{"compound": "Cs2GeI4", "space_group": "I4/mmm", "system": "neutral I_Ge center, supercell of 35 atoms", "method": "vdW-DF-cx", "remark": "doubtful: the moment doesn't fit the electron count, so bands are partly filled on this k-mesh", "total spin moment per cell [Bohr magnetons]": 1.368, "maximum local spin moment [Bohr magnetons]": 0.450}
{"compound": "Pd4Cu3Ga", "space_group": "I4/mmm", "system": "neutral C interstitial, 32-atom cell, from the pure elements", "method": "GGA-PBEsol", "E_form [eV]": 3.09}
{"compound": "AlZn5SeTe5", "space_group": "P1", "system": "close dopant pair", "method": "r²SCAN", "shortest Al–Al distance [Å]": 2.538}
{"compound": "SrYZn2Ga2", "space_group": "P-3m1", "system": "(11-20)-oriented surface, film 6.7 angstroms in thickness", "method": "HISS", "remark": "doubtful: it includes the strain energy of another functional's geometry", "surface formation energy [J/m2]": 1.26}
{"compound": "C40 CrSi2", "space_group": "P6222", "system": "Au substituting for Si, 1 in 18", "method": "GGA-PBEsol", "remark": "doubtful", "energy of substitution [eV]": 2.43}
{"compound": "WTiC2", "space_group": "Pmm2", "method": "OFR2", "near-Fermi-level density of states (DOS, window half-width ≈ 0.4 eV) [states/eV per atom]": 0.751}
{"compound": "Ca3CuIn3Si2", "space_group": "P31m", "system": "neutral O interstitial, 27-atom cell", "method": "GGA-PBEsol", "near-Fermi-level density of states (DOS, window half-width ≈ 0.4 eV) [states/eV per atom]": 0.293}
{"compound": "LaRh2P2", "space_group": "P4/nmm", "system": "neutral Rh vacancy (5-fold site), 40-atom cell", "method": "AM05", "near-Fermi-level density of states (DOS, window half-width ≈ 0.4 eV) [states/eV per atom]": 0.569}
{"compound": "Mg2Rh2Zn", "space_group": "P4/mbm", "system": "neutral Mg_i center, supercell of 40 atoms", "method": "OFR2", "near-Fermi-level density of states (DOS, window half-width ≈ 0.4 eV) [states/eV per atom]": 0.390}
{"compound": "K2SCl4Br2", "space_group": "I4/m", "method": "r²SCAN", "average electron effective mass [m0]": 0.54}
{"compound": "K2Rh2Se3S", "space_group": "Cm", "method": "PET-OMat-S (machine-learned potential)", "polycrystalline transverse sound velocity [km s⁻¹]": 2.426, "θD^el [K]": 282.9}
{"compound": "SnZnS2", "system": "Cu_Zn center in a sheet, 1 out of 8", "method": "HSE", "remark": "doubtful", "ionization potential (IP) [eV]": 6.27}
{"compound": "MgSc2Au4In", "space_group": "R-3m", "system": "(11-20) surface, 7.0 Å film", "method": "r²SCAN", "surface formation energy [J/m2]": 1.08}
{"compound": "Ti2NbRh3", "space_group": "P4/mmm", "system": "neutral V_Nb center, 24-atom supercell, referenced to the pure elements", "method": "optB86b-vdW", "remark": "doubtful: it includes the strain energy of another functional's geometry", "E_form [eV]": 2.33}
{"compound": "RuPtP", "system": "thin film exposing the (110) face, t ≈ 8 Å, outermost Pt atoms replaced with Ir", "method": "HISS+SOC", "WF [eV]": 5.00}
{"compound": "IrNiCuAl3", "space_group": "P4mm", "method": "GGA-PBEsol", "theoretical band gap Eg [eV]": 0.00}
{"compound": "Sc6Au5Ag", "system": "thin film exposing the (010) face, ≈7-Å-thick layer, film plane {110} in the underlying cubic frame, outermost Au exchanged for Li", "method": "HSE", "near-Fermi-level density of states (DOS, window half-width ≈ 0.2 eV) [states/eV per atom]": 0.979}
{"compound": "YRh4Ga6", "space_group": "P-6m2", "system": "Fe_Rh center (10-fold site), 1 out of 12", "method": "optPBE-vdW", "remark": "doubtful: it includes the strain energy of another functional's geometry", "energy of substitution [eV]": 1.55}
{"compound": "NaAlSe2", "space_group": "I-42d", "system": "(110)-oriented surface, film 4.7 angstroms in thickness", "method": "HSE", "average nearest-neighbor distance [Å]": 2.518, "z_max − z_min of the slab's atomic positions [Å]": 2.697, "shortest interatomic distance d_min [Å]": 2.417}
{"compound": "Sr2N2I", "space_group": "C2/c", "system": "O_N center, 1 out of 12", "method": "r2SCAN+D3(BJ)", "energy of substitution [eV]": -2.11}
{"compound": "TaPt8", "space_group": "I4/mmm", "system": "(001)-oriented surface, film 7.8 angstroms in thickness", "method": "HISS", "remark": "doubtful: it includes the strain energy of another functional's geometry", "surface formation energy [J/m2]": 2.46}
{"compound": "Ir3Ni", "space_group": "Pmmm", "system": "(110)-oriented surface, film 4.4 angstroms in thickness", "method": "HSE", "theoretical band gap Eg [eV]": 0.00}
{"compound": "RhSn2", "space_group": "I4/mcm", "system": "Pd_Rh center, 1 out of 8", "method": "GGA-PBEsol", "energy of substitution [eV]": 0.09}
{"compound": "AgPdPb8", "space_group": "C222", "method": "LDA", "remark": "doubtful: it includes the strain energy of another functional's geometry", "ΔH_mix relative to PdPb4 (Ccce) and AgPb4 (Ccce) [meV/atom]": -3.550}
{"compound": "CuTa2O6", "space_group": "Immm", "system": "Li_Cu center (site 2 of 2), 1 out of 4", "method": "HSE", "remark": "doubtful", "theoretical largest spacing between adjacent energy levels near the Fermi level [eV]": 1.718, "experiment": "undoped CuTa2O6 (phase not stated): band gap = 2.4 eV (approximate)"}
{"compound": "CaZnPH", "space_group": "P63mc", "system": "(11-20)-oriented surface, film 4.0 angstroms in thickness", "method": "HSE", "theoretical minimum vertical band gap [eV]": 3.010}
{"compound": "In4Al3Sb7", "space_group": "Cm", "system": "neutral V_In center (site 1 of 4), 42-atom supercell, referenced to the pure elements", "method": "r2SCAN+rVV10", "remark": "doubtful: it includes the strain energy of another functional's geometry", "E_form [eV]": 2.63}
{"compound": "Pt6GaGe", "space_group": "I-42m", "system": "neutral V_Ga center, 32-atom supercell, referenced to the pure elements", "method": "TM", "remark": "doubtful: it includes the strain energy of another functional's geometry", "E_form [eV]": 3.25}
{"compound": "Mn2Ni12InGa", "space_group": "I4/mmm", "method": "SevenNet-0 (machine-learned potential)", "polycrystalline transverse sound velocity [km s⁻¹]": 2.219, "θD^el [K]": 328.4}
{"compound": "K2PbSeTe", "space_group": "P21/m", "system": "(010)-oriented surface, film 6.8 angstroms in thickness", "method": "HSEsol", "ionization potential (IP) [eV]": 4.31}
{"compound": "Pb2CdSnTe4", "space_group": "P4mm", "system": "(110)-oriented surface, film 12.6 angstroms in thickness", "method": "r²SCAN", "theoretical minimum vertical band gap [eV]": 0.777}
{"compound": "B4PAs2Sb", "space_group": "Cm", "system": "(010)-oriented surface, film 8.5 angstroms in thickness", "method": "HISS+SOC", "theoretical band gap Eg [eV]": 1.52}